Simulation summary

We ran r²SCAN on a (001)-oriented film of NiGe (about 12 Å thick) and found that its average DOS within approximately ±0.2 eV of the Fermi level is 0.424 states/eV per atom. We ran LAK on the point defect As$_{Se}$ in rock-salt MgSe (1 in 16) (remark: doubtful: it includes the strain energy of another functional's geometry) and found that its substitution energy E$_{sub}$ is 3.04 eV. We ran PBE+D3(BJ) on the hcp Cu (0001) surface (10.6 Å film) and found that its average DOS within approximately ±0.2 eV of the Fermi level is 0.344 states/eV per atom. When the CoNiSi$_{4}$ (11$\bar{2}$0) surface [R$\bar{3}$m] (5.7 Å film) is calculated with GGA-PBE, the surface formation energy is 1.57 J m⁻². We ran r2SCAN+D3(BJ) on a 2D sheet of Sb₂SSeTe [R3m] (3-layer stack) and found that its calculated band gap is 0.51 eV. We ran MACE-MPA-0+D3(BJ) (machine-learned potential) on NaK$_{5}$Sb$_{2}$O$_{8}$ [P2] and found that its bulk modulus is 57 GPa. In experiments on undoped CrO3 (Ama2), the band gap is 2.0 eV. We ran r2SCAN0 on the point defect Mo$_{Cr}$ in CrO$_{3}$ [Ama2] (1 in 8) and found that its calculated maximum gap around the Fermi energy is 4.244 eV and its calculated HOMO-LUMO gap is 4.244 eV. We ran r²SCAN on the (001) surface of GaAlS3 [C2/m] (13.5 Å film) and found that its IP is 6.77 eV. We ran PET-MAD-S 1.6 (machine-learned potential) on the Al$_{2}$InN$_{3}$ (11$\bar{2}$0) surface [P3m1] (9.8 Å film) and found that its surface formation energy is 1.71 J m⁻². We ran LDA on K2LiP [Cmcm] and found that its effective mass of electrons is 0.20 m_e. When the Au$_{4}$Pd (001) surface [C2/m] (18.0 Å film) is calculated with LDA (remark: doubtful: it includes the strain energy of another functional's geometry), the surface formation energy is 1.40 J m⁻². When InAl$_{3}$Cd$_{2}$O$_{8}$ [R$\bar{3}$m] is calculated with MACE-MPA-0 (machine-learned potential), the aggregate shear-wave velocity V$_{S}$ is 3.402 km/s and the Debye characteristic temperature from elastic data is 500.2 K.